DFT results

V_O with 2 added H near the a-Al2O3/a-InGaZnO4 interface, 0.7 angstroms inside the InGaZnO4 (amorphous) from interface 2 by HISS (remark: one site in one model; a metastable level in HSE06; the same calculation in HSE06 missed its lab check) → (+1/0) charge transition level above the a-InGaZnO4 VBM 1.85 eV
O interstitial near the amorphous SiO2/amorphous InGaZnO4 interface, 6.2 Å from interface 2 on the amorphous InGaZnO4 side, bonds to 1 In, 1 O, 1 Zn in charge state +2 and to 2 Ga, 1 In, 1 Zn in charge state -2 by HSE06 hybrid DFT (remark: one site in one model; the defect moves or rebonds away from this site; not converged with the cell's size; an unsure charge correction; this method missed its lab check) → (+2/0) charge transition level above the a-InGaZnO4 VBM 1.33 eV, Ec − E(+2/0), amorphous InGaZnO4 1.30 eV, (+2/0) charge transition level above the a-SiO2 VBM 2.51 eV, Ec − E(+2/0), amorphous SiO2 4.97 eV